Simulation summary

Co6PdNi in P3m1, Cu substituting for Co (site 5 of 6), 16.7% Cu by optB88-vdW => density of states N(E) averaged over approximately EF ± 0.4 eV 1.013 states/eV per atom, spin polarisation in the vicinity of the Fermi level -60.58 %, total spin moment per cell 9.003 μ_B, largest local spin magnetic moment μ_spin 1.745 μ_B
Hg2Mg4SSe5 in Cm by HSE12 => calculated band gap 2.29 eV
Mo5Ta3 in No. 160, neutral Ta-site vacancy (next to 4 Mo and 4 Ta), 32-atom supercell, Ta-rich conditions by DFT-r2SCAN => ΔEf 3.51 eV
post-titanite CaGe2O5 by vdW-DF-cx (remark: doubtful: it includes the strain energy of another functional's geometry) => ΔHf -2.24 eV per atom
YCa6Se8 in No. 225, neutral Se-site vacancy (6-fold site), supercell size: 30 atoms, reference: pure elements by DFT-PBEsol => ΔEf 1.70 eV
AuLaAs in No. 156, (11-20)-oriented surface, 4.4 Å thick film by MS-PBEl (remark: doubtful) => density of states N(E) averaged over approximately EF ± 0.2 eV 0.644 states/eV per atom
Al2CoTa in No. 123, (110)-oriented surface, 8.0 Å thick film by DFT-HSE06 => net magnetic moment μ 0.28 μ_B/atom
AlPt3 in No. 140, Pd substituting for Al, substituted fraction x = 1/8 by r2SCAN+rVV10 => density of states N(E) averaged over approximately EF ± 0.4 eV 0.709 states/eV per atom
Al3RhRu2 in No. 123, (110)-oriented surface, 4.2 Å thick film by HISS+SOC (remark: doubtful: it includes the strain energy of another functional's geometry) => E_surf 2.66 J/m²
ordered Mg0.2Cd0.6Zn0.2S0.6Se0.4 in No. 8 by PET-OMAD-S (machine-learned potential) => shear sound speed (polycrystalline) 1.976 km s⁻¹, elastic-constant Debye temperature TD 228.3 K
SnAg in No. 87, (100)-oriented surface, 10.6 Å thick film by r2SCAN+D3(BJ) => workfunction 4.27 eV
ordered Sn0.125Ge0.625Si0.25 in No. 25, neutral Sn-site vacancy, calculated in a cell of 32 atoms by DFT-r2SCAN => average displacement of first-nearest-neighbor atoms away from the defect site -0.380 angstrom, largest host-atom relaxation distance 0.627 angstrom
Nb2CoSe6 in No. 12 by DFT (LDA) (remark: doubtful: it includes the strain energy of another functional's geometry) => ΔHf -0.63 eV per atom
Ba2Cu4Zn5 in C2/m, (001) surface, 12.4 Å film by DFT-PBEsol => workfunction 3.18 eV
ScTe in No. 129, neutral Te interstitial, 32-atom supercell, Sc-rich conditions by DFT-r2SCAN => ΔEf 4.66 eV
ZnSrC2N4 in No. 11, Si substituting for C (site 1 of 2), substituted fraction x = 1/8 by DFT-HSE06 (remark: doubtful: the cell isn't fully relaxed) => calculated max. energy gap near EF 3.057 eV, calculated E_LUMO − E_HOMO 3.057 eV